Task: estimate the HSE06 hybrid DFT result for a Na dopant on a Zn site paired with a Cu dopant on a Zn site (Na_Zn–Cu_Zn) in zinc monoxide (charge 0, spin 1, about Cs symmetry, nucleus: Zn with 4 O at 1.95 to 2.03 Å, 3.22 Å from the atom with the most spin, mean of 2 alike) (remark: the isotropic part lacks core polarization).
Answer: principal component of A(⁶⁷Zn) with the smallest absolute value -2.18 MHz, zinc-67 hyperfine interaction along the principal axis of intermediate coupling strength -3.19 MHz and ⁶⁷Zn principal hyperfine coupling constant (largest in magnitude) -3.50 MHz

Q: What does HSE06 hybrid DFT give for a Zn dopant on an In site paired with an Al dopant on an In site (Zn_In–Al_In) in c-diindium trioxide (charge 0, spin 1/2, on the In site with 6 O at a mean 2.18 Å and the In site with 6 O at a mean 2.19 Å, about C1 symmetry, nucleus: Zn with 4 O at 2.01 to 2.14 Å, part of the defect, 2.65 Å from the atom with the most spin) (remark: a lower, rearranged state exists; the isotropic part lacks core polarization)?
A: The principal component of A(⁶⁷Zn) with the smallest absolute value is -14.6 MHz, the zinc-67 hyperfine interaction along the principal axis of intermediate coupling strength is -17.4 MHz and the ⁶⁷Zn principal hyperfine coupling constant (largest in magnitude) is -18.0 MHz.